crystal	space group	functional	volume per atom [Å³ per atom]
zinc hafnium oxide (ZnHfO$_{3}$)	R3c, no. 161	PBE	11.8